DFT results

CaN2 [I4/mmm], on the lattice of SrN2 | HSE | mean density of states in a window of roughly ±0.2 eV centred on E_F: 0.391 states/eV per atom | mean magnitude of the group velocity on the Fermi surface: 6.023 10⁵ m/s
Sc2SbS [P-6m2] | optPBE-vdW | mean density of states in a window of roughly ±0.2 eV centred on E_F: 0.533 states/eV per atom | mean magnitude of the group velocity on the Fermi surface: 3.691 10⁵ m/s
Sc2VAlN [P4/mmm] | LDA | mean density of states in a window of roughly ±0.2 eV centred on E_F: 0.686 states/eV per atom | spin polarization P close to the Fermi level: -19.88 % | max. atomic spin moment m_s: 0.341 μ_B
GaPt2Hf [P63/mmc] | optB88-vdW | mean density of states in a window of roughly ±0.2 eV centred on E_F: 0.447 states/eV per atom
In4S3SeTe2 [R3m], on the lattice of Sb4S3SeTe2 | rVV10 | mean density of states in a window of roughly ±0.2 eV centred on E_F: 0.206 states/eV per atom
Pd2Ta [Immm], -2.25% uniaxial strain along [001], other dimensions held | r2SCAN+SOC | mean density of states in a window of roughly ±0.2 eV centred on E_F: 0.548 states/eV per atom | mean magnitude of the group velocity on the Fermi surface: 5.312 10⁵ m/s | energy relative to the unstrained structure: 9.470 meV atom⁻¹ | uniaxial normal stress (compression negative): -9.073 GPa
Pt5CdAs [P4/mmm] | HSE12 | mean density of states in a window of roughly ±0.2 eV centred on E_F: 0.304 states/eV per atom
MoNbSe3Te [P3m1], -3% biaxial strain in the (0001) plane | HSE06+D3(BJ) | mean density of states in a window of roughly ±0.2 eV centred on E_F: 0.399 states/eV per atom | energy relative to the unstrained structure: 26.93 meV atom⁻¹ | half-trace of the in-plane stress tensor (compression negative): -7.114 GPa
Ni3YSi2 [Cmmm] | r2SCAN-L | mean density of states in a window of roughly ±0.2 eV centred on E_F: 0.598 states/eV per atom
GaIr3Ti2 [P4/mmm] | revTPSS | mean density of states in a window of roughly ±0.2 eV centred on E_F: 1.023 states/eV per atom
AuAg [I41/amd] | HSE | mean density of states in a window of roughly ±0.2 eV centred on E_F: 0.238 states/eV per atom | mean magnitude of the group velocity on the Fermi surface: 13.86 10⁵ m/s
Al5Ag3 [Pmm2] | MS-B86bl | mean density of states in a window of roughly ±0.2 eV centred on E_F: 0.290 states/eV per atom
MgIrZn [Amm2] | HISS | mean density of states in a window of roughly ±0.2 eV centred on E_F: 0.200 states/eV per atom
Zn2BaGeSi [I4mm] | LDA (VWN) | mean density of states in a window of roughly ±0.2 eV centred on E_F: 0.204 states/eV per atom
AlRh3Sr2 [R-3m] | LAK | mean density of states in a window of roughly ±0.2 eV centred on E_F: 0.399 states/eV per atom
Ta3Zr3SiAs2 [P-62m] | HSE | mean density of states in a window of roughly ±0.2 eV centred on E_F: 0.850 states/eV per atom
NiCo4 [Immm], -1.2% biaxial strain in the (100) plane | HSE | mean density of states in a window of roughly ±0.2 eV centred on E_F: 0.263 states/eV per atom | spin polarization P close to the Fermi level: -21.57 % | max. atomic spin moment m_s: 2.184 μ_B | energy relative to the unstrained structure: -8.487 meV atom⁻¹ | half-trace of the in-plane stress tensor (compression negative): 2.361 GPa
Ir2Ru [P-3m1] | r²SCAN | mean density of states in a window of roughly ±0.2 eV centred on E_F: 0.868 states/eV per atom | mean magnitude of the group velocity on the Fermi surface: 6.692 10⁵ m/s | Drude plasma energy ħω_p averaged over directions: 9.658 eV | ω_p (basal plane): 10.10 eV | intraband plasma frequency ω_p (E ∥ c): 8.715 eV | orientation-averaged ρλ product: 4.127 10⁻¹⁶ Ω m²
rhombohedral perovskite CuLaO3 | WC | mean density of states in a window of roughly ±0.2 eV centred on E_F: 0.280 states/eV per atom
Ga2Al [P4/mmm] | WC (remark: doubtful) | mean density of states in a window of roughly ±0.2 eV centred on E_F: 0.404 states/eV per atom
Al3InN2Sb2 [Cm] | BEEF-vdW | mean density of states in a window of roughly ±0.2 eV centred on E_F: 0.235 states/eV per atom
VTiSi [P4/nmm], +1% uniaxial strain along [100] | HSEsol | mean density of states in a window of roughly ±0.2 eV centred on E_F: 0.400 states/eV per atom | energy relative to the unstrained structure: -0.616 meV atom⁻¹ | uniaxial normal stress (compression negative): -1.272 GPa
Al6MoNb [P4/mmm] | HSE | mean density of states in a window of roughly ±0.2 eV centred on E_F: 0.317 states/eV per atom
rutile OsO2, +1.8% shear strain between [110] and [001] | GGA-PBEsol (remark: doubtful: the average over energy may be far from the value at the Fermi level itself, and can even change the other way) | mean density of states in a window of roughly ±0.2 eV centred on E_F: 0.512 states/eV per atom